* ZnWN2 (P63mc): rev-vdW-DF2 near-Fermi-level density of states (DOS, window half-width ≈ 0.2 eV) 0.043 states/eV per atom
* Y2Cu2Te (P-6m2, no. 187): PET-OMat-S (machine-learned potential) elastic stiffness constant C44 23.81 GPa, Poisson's ratio from the Hill-averaged bulk and shear moduli 0.352, longitudinal acoustic velocity (polycrystalline average) 4.001 km/s, polycrystalline shear wave velocity 1.913 km/s, θD from elastic constants 224.1 K
* Ag2O3 (Fdd2, no. 43): vdW-DF2 E_f -0.27 eV/atom; vs experimental value: formation enthalpy 33.9 kJ/mol, or 0.0703 eV/atom (298 K)
* Cs2GeF2Cl4 (I4/mmm, no. 139): r2SCAN+D3(BJ)-ATM (remark: doubtful: it includes the strain energy of another functional's geometry) E_f -2.13 eV/atom
* NaScPb2O6 (R3, no. 146), +1% biaxial strain in (10-10), no Poisson relaxation: DFT-HSE06 calculated lowest direct band-gap energy E_dir 1.916 eV
* CaRh3Sn2 (P6mm, no. 183): DFT-PBEsol atomic volume 19.6 Å3/atom
* Cu4ZnAl (C2/m, no. 12): DFT (LDA) near-Fermi-level density of states (DOS, window half-width ≈ 0.2 eV) 0.269 states/eV per atom
* Sc2ZrTiCu8 (I4/mmm, no. 139): PET-OMat-S (machine-learned potential) elastic stiffness constant C44 56.97 GPa, Poisson's ratio from the Hill-averaged bulk and shear moduli 0.332, longitudinal acoustic velocity (polycrystalline average) 4.988 km/s, polycrystalline shear wave velocity 2.504 km/s, θD from elastic constants 340.4 K
* WNi2 (Immm, no. 71): PET-OMat-S (machine-learned potential) E_f -0.08 eV/atom
* Ba2Cu2CoO2Se2 (I4/mmm, no. 139): DFT-PBEsol E_f -1.31 eV/atom
* Ga2AlNP2 (Imm2), at 8 GPa: DFT-r2SCAN minimum optical phonon frequency ω_min at the Γ point (imaginary modes negative) 90.80 cm^-1, isotropic average of the lattice thermal conductivity tensor at 300 K 44.47 W m⁻¹ K⁻¹, average κL at 300 K (isotopically pure) 45.82 W m⁻¹ K⁻¹
* MgLa2 (Cmcm, no. 63): optB86b-vdW near-Fermi-level density of states (DOS, window half-width ≈ 0.2 eV) 1.103 states/eV per atom
* Mg2Pb2SeTe3 (P-4m2): r2SCAN+rVV10 calculated electronic band gap 1.17 eV
* AgAlGeO4 (I-4, no. 82): DFT-r2SCAN (remark: doubtful: two programs disagree under PBEsol) in-plane (⊥ c) lattice thermal conductivity at 300 K 2.883 W m⁻¹ K⁻¹
* TiTa2C2 (Immm, no. 71): DFT (LDA) near-Fermi-level density of states (DOS, window half-width ≈ 0.2 eV) 0.477 states/eV per atom
* Al3As2Bi (P3m1, no. 156): r2SCAN0 calculated lowest direct band-gap energy E_dir 1.530 eV